Computed values

Calculations on the band of the O-H stretch of hydrogen-bonded OH bonded to Hf and Si (the lower in wavenumber of 2 such; one mode per cell) at the reacting site after the step O-H* + HfCl4 → O-HfCl3* + HCl on α-quartz SiO2(10-10) with 7.6 vicinal silanols per nm² (1.3 nm² cell) with rev-vdW-DF2 (remark: not checked against measurements; the product may have lower forms) yield a per-cell infrared absorption intensity for light polarized normal to the surface of 4.4 km/mol.

Calculations on the Ca_Hf-V_O complex in monoclinic HfO2 (q = 0, 3-fold coordinated O site, host O–Hf bond lengths 2.04–2.14 Å) with r²SCAN (remark: such values missed their lab check) yield an O 1s initial-state CLS (binding-energy scale, perfect-crystal reference) of one atom at a distance of 2.2 Å from the defect centre of -0.21 eV, an O 1s initial-state CLS (binding-energy scale, perfect-crystal reference) of one atom at a distance of 2.3 Å from the defect centre of -0.67 eV, an initial-state ΔE_B(O 1s), defective minus perfect crystal, for a single atom 2.5 Å from the defect centre (lower signed value of 2 site types there) of -0.46 eV, an O 1s BE(defective) − BE(pristine), initial state only, single atom, higher-valued of 2 kinds of site at 2.5 Å from the defect centre of -0.36 eV, an O 1s initial-state CLS (binding-energy scale, perfect-crystal reference) of one atom at a distance of 2.8 Å from the defect centre of 0.35 eV and an O 1s BE shift vs. the defect-free crystal in the initial-state approximation (single atom 3.1 Å from the defect centre, 3rd highest in value of 3 environments at this distance) of 0.07 eV.